Simulation summary

At the r²SCAN+rVV10 level, the reaction Hf* + 4 F* + 4 HBr(g) → Hf vacancy + HfBr4(g) + 4 HF(g) at a top Hf atom (originally bonded to 5 F and 1 O) on amorphous HfO2 with 6.7 F per nm² (1.19 nm² cell) (remark: this method missed its lab check on which materials etch; one patch of a glass that a learned potential made; the surface is metastable, as it has a lower form) shows an overall reaction energy per atom removed of 5.07 eV.
According to HSE06-D3(BJ)//r²SCAN+rVV10, the reaction Al* + 3 F* + SiBr4(g) → AlF2Br(g) + SiFBr3(g) at the added Al atom (originally bonded to 5 F) on α-AlF3(01-12) with one extra AlF3 formula unit (1.92 nm² surface cell) (remark: r2SCAN+rVV10 missed its lab check on which materials etch) has an overall reaction energy per atom removed of 2.93 eV.
According to RPBE//r²SCAN+rVV10, the reaction Hf* + 4 F* + 3 Hacac(g) → Hf vacancy + HfF(acac)3(g) + 3 HF(g) at a top Hf atom (originally bonded to 6 F) on amorphous HfF4 (1.39 nm² cell) (remark: r2SCAN+rVV10 missed its lab check on which materials etch; one site of one small amorphous model) has an overall reaction energy per atom removed of 1.69 eV.
At the rev-vdW-DF2//r²SCAN+rVV10 level, the reaction Ga* + 3 F* + 2 CH4(g) → Ga vacancy + GaF(CH3)2(g) + 2 HF(g) at a top Ga atom (originally bonded to 5 F) on non-crystalline GaF3 (1.39 nm² surface cell) (remark: r2SCAN+rVV10 missed its lab check on which materials etch; one site of one small amorphous model) shows an overall reaction energy per atom removed of 3.93 eV.
At the rev-vdW-DF2//r²SCAN+rVV10 level, the etch reaction SrF2(s) + 2 CH4(g) → Sr(CH3)2(g) + 2 HF(g) of solid SrF2 in Fm-3m (remark: only r2SCAN+rVV10 has a lab check's verdict) shows an overall reaction energy per atom removed of 9.68 eV.
At the RPBE//r²SCAN+rVV10 level, the reaction La* + 3 F* + Hdmae(g) → La vacancy + LaF2(dmae)(g) + HF(g) (dmae = 2-dimethylaminoethoxide) at a top La atom (originally bonded to 9 F) on LaF3 (0001) surface (1.33 nm² surface cell) (remark: r2SCAN+rVV10 missed its lab check on which materials etch) shows an overall reaction energy per atom removed of 3.42 eV.
According to rev-vdW-DF2//r²SCAN+rVV10, the reaction In* + 3 F* + 3 SiBr4(g) → In vacancy + InBr3(g) + 3 SiFBr3(g) at a top In atom (originally bonded to 6 F) on InF3(01-12) (1.17 nm² cell) (remark: r2SCAN+rVV10 missed its lab check on which materials etch) has an overall reaction energy per atom removed of 0.46 eV.
At the ωB97M-V//r²SCAN+rVV10 level, the reaction Zr* + 4 F* + 3 SiI4(g) → Zr vacancy + ZrFI3(g) + 3 SiFI3(g) at a top Zr atom (originally bonded to 6 F) on (100) surface of β-ZrF4 (1.54 nm² surface cell) (remark: r2SCAN+rVV10 missed its lab check on which materials etch) shows an overall reaction energy per atom removed of 2.82 eV.
At the HSE06-D3(BJ)//r²SCAN+rVV10 level, the etch reaction 1/2 Ga2O3(s) + 3 CF3COOH(g) → Ga(CF3COO)3(g) + 1.5 H2O(g) of solid Ga2O3 in C2/m (remark: only r2SCAN+rVV10 has a lab check's verdict) shows an overall reaction energy per atom removed of 0.81 eV.
According to rev-vdW-DF2//r²SCAN+rVV10, the reaction Zn* + 2 F* + Hhfac(g) → Zn vacancy + ZnF(hfac)(g) + HF(g) at a top Zn atom (originally bonded to 4 F and 1 O) on fluorinated w-ZnO(10-10) (11.9 F/nm²) (1.34 nm² surface cell) (remark: r2SCAN+rVV10 missed its lab check on which materials etch; the surface is metastable, as it has a lower form) has an overall reaction energy per atom removed of 1.86 eV.
According to rev-vdW-DF2//r²SCAN+rVV10, the reaction La* + 3 Cl* + HI(g) → La vacancy + LaCl2I(g) + HCl(g) at a top La atom (originally bonded to 8 Cl) on LaCl3(10-10) (1.96 nm² cell) (remark: r2SCAN+rVV10 missed its lab check on which materials etch) has an overall reaction energy per atom removed of 4.57 eV.
At the RPBE//r²SCAN+rVV10 level, the reaction In* + 3 HCl(g) + THF(g) → In vacancy holding 3 H + InCl3(THF)(g) at a top In atom (originally bonded to 5 O) on adsorbate-free In2O3(111) (bixbyite) (1.78 nm² surface cell) (remark: not checked against measurements; the last uptake includes an O atom's return to its site) shows an overall reaction energy per atom removed of -2.12 eV.
At the r²SCAN+rVV10 level, the reaction Hf* + 4 F* + 3 HBr(g) → Hf vacancy + HfFBr3(g) + 3 HF(g) at a top Hf atom (originally bonded to already come out onto the surface, 6.3 Å from its site, and has 6 F) on fluorinated m-HfO2(-111) with 18.3 F/nm² (surface: rebuilt, cell area: 1.31 nm²) (remark: this method missed its lab check on which materials etch; the surface has many rebuilt forms, and lower ones may exist; the surface is metastable, as it has a lower form) shows an overall reaction energy per atom removed of 3.41 eV.
At the HSE06-D3(BJ)//r²SCAN+rVV10 level, the etch reaction CuCl2(s) + C2H6(g) → CuCl(C2H5)(g) + HCl(g) of solid CuCl2 in C2/m (remark: only r2SCAN+rVV10 has a lab check's verdict) shows an overall reaction energy per atom removed of 3.46 eV.
At the HSE06-D3(BJ)//r²SCAN+rVV10 level, the reaction Zn* + 2 Cl* + pyridine(g) → Zn vacancy + ZnCl2(py)(g) (py = pyridine) at a top Zn atom (originally bonded to 4 Cl) on δ-ZnCl2 cut to expose its (100) plane (1.82 nm² surface cell) (remark: not checked against measurements) shows an overall reaction energy per atom removed of 1.47 eV.
At the RPBE//r²SCAN+rVV10 level, the reaction Mg* + 2 Cl* + pyridine(g) → Mg vacancy + MgCl2(py)(g) (py = pyridine) at a top Mg atom (originally bonded to 5 Cl) on MgCl2 (10-14) surface (1.56 nm² surface cell) (remark: not checked against measurements) shows an overall reaction energy per atom removed of 0.82 eV.
According to ωB97M-V//r²SCAN+rVV10, the reaction Al* + 3 HCl(g) + 2 PMe3(g) → Al vacancy holding 3 H + AlCl3(PMe3)2(g) at a top Al atom (originally bonded to 3 O) on bare α-Al2O3(0001) (1.37 nm² cell) (remark: not checked against measurements) has an overall reaction energy per atom removed of -3.59 eV.
According to r²SCAN+rVV10, the etch reaction 1/2 Y2O3(s) + 3 Hacac(g) → Y(acac)3(g) + 1.5 H2O(g) of solid Y2O3 in Ia-3 has an overall reaction energy per atom removed of -0.24 eV.
According to HSE06-D3(BJ)//r²SCAN+rVV10, the etch reaction NiCl2(s) + Htfac(g) → NiCl(tfac)(g) + HCl(g) (tfac = trifluoroacetylacetonate) of bulk NiCl2 in R-3m (remark: only r2SCAN+rVV10 has a lab check's verdict) has an overall reaction energy per atom removed of 2.34 eV.
According to rev-vdW-DF2//r²SCAN+rVV10, the etch reaction CuI(s) + CO(g) → CuI(CO)(g) of bulk CuI in F-43m (remark: only r2SCAN+rVV10 has a lab check's verdict) has an overall reaction energy per atom removed of 0.39 eV.
At the RPBE//r²SCAN+rVV10 level, the reaction Al* + 3 F* + 3 Hhfac(g) → Al vacancy + Al(hfac)3(g) + 3 HF(g) at a top Al atom (originally bonded to 4 F and 2 O) on non-crystalline AlOF (surface: rebuilt, cell area: 1.39 nm²) (remark: r2SCAN+rVV10 missed its lab check on which materials etch; one site of one small amorphous model) shows an overall reaction energy per atom removed of 2.58 eV.
At the ωB97M-V//r²SCAN+rVV10 level, the reaction Zr* + 4 F* + Zn(C2H5)2(g) → Zr vacancy + ZrF3(C2H5)(g) + ZnF(C2H5)(g) at a top Zr atom (originally bonded to 6 F) on (-111) surface of β-ZrF4 (1.80 nm² surface cell) (remark: r2SCAN+rVV10 missed its lab check on which materials etch) shows an overall reaction energy per atom removed of 3.89 eV.
According to ωB97M-V//r²SCAN+rVV10, the reaction Li* + F* + 2 NH3(g) → Li vacancy + LiF(NH3)2(g) at a top Li atom (originally bonded to 5 F) on LiF (100) surface (1.18 nm² surface cell) (remark: not checked against measurements) has an overall reaction energy per atom removed of 2.46 eV.
At the RPBE//r²SCAN+rVV10 level, the etch reaction ScF3(s) + pyridine(g) → ScF3(py)(g) (py = pyridine) of solid ScF3 in Pm-3m (remark: only r2SCAN+rVV10 has a lab check's verdict) shows an overall reaction energy per atom removed of 1.23 eV.
At the r²SCAN+rVV10 level, the reaction Co* + 2 Cl* + pyridine(g) → CoCl2(py)(g) (py = pyridine) at the added Co atom (originally bonded to 4 Cl) on CoCl2(10-14) with an extra CoCl2 formula unit (1.49 nm² surface cell) (remark: not checked against measurements) shows an overall reaction energy per atom removed of -0.01 eV.
At the r²SCAN+rVV10 level, the reaction Zn* + 2 F* + 2 HCl(g) → ZnCl2(g) + 2 HF(g) at the added Zn atom (originally bonded to 5 F) on ZnF2(110) with an extra ZnF2 formula unit (1.65 nm² surface cell) (remark: this method missed its lab check on which materials etch) shows an overall reaction energy per atom removed of 1.25 eV.
According to HSE06-D3(BJ)//r²SCAN+rVV10, the reaction Ti* + 4 Hhfac(g) → Ti vacancy holding 4 H + Ti(hfac)4(g) at a top Ti atom (originally bonded to 5 O) on pristine anatase TiO2(101) (1.55 nm² surface cell) (remark: r2SCAN+rVV10 missed its lab check on which materials etch) has an overall reaction energy per atom removed of -0.72 eV.
At the RPBE//r²SCAN+rVV10 level, the etch reaction YF3(s) + 3 H2(g) → YH3(g) + 3 HF(g) of bulk YF3 in Pnma (remark: only r2SCAN+rVV10 has a lab check's verdict) shows an overall reaction energy per atom removed of 9.73 eV.